DFT (r2SCAN) predicts that Pd$_3$V$_2$ in Cmcm has a net magnetic moment μ of 0.0 μ_B/atom.
r2SCAN+U gives Cl$_6$NaTl$_2$U in C2/m a net magnetic moment μ of 0.3 μ_B/atom.
DFT (r2SCAN) predicts that Fe$_6$Ge$_4$Zr in R-3m has a net magnetic moment μ of 0.0 μ_B/atom.
DFT (r2SCAN) predicts that EuIn$_4$Ni in Cmcm has a net magnetic moment μ of 0.0 μ_B/atom.
DFT (r2SCAN) gives V$_{17}$Zr$_2$ in R-3m a net magnetic moment μ of 0.1 μ_B/atom.
r2SCAN+U+rVV10 gives F$_{11}$LiOV$_3$ in P2$_1$ a net magnetic moment μ of 0.0 μ_B/atom.
DFT (r2SCAN) predicts that MnNi$_4$Rh in C2/m has a net magnetic moment μ of 1.2 μ_B/atom.
r2SCAN+U gives TlFeF4 in C2/c a net magnetic moment μ of 0.0 μ_B/atom.
DFT (r2SCAN) gives Au$_3$Co$_2$Hf$_3$ in P-62m a net magnetic moment μ of 0.0 μ_B/atom.
DFT (r2SCAN) gives CSc$_2$ in Cmcm a net magnetic moment μ of 0.1 μ_B/atom.
DFT (r2SCAN) gives ScCoBC in P4/nmm a net magnetic moment μ of 0.0 μ_B/atom.
DFT (r2SCAN) predicts that Cr$_2$MnSi in Immm has a net magnetic moment μ of 0.0 μ_B/atom.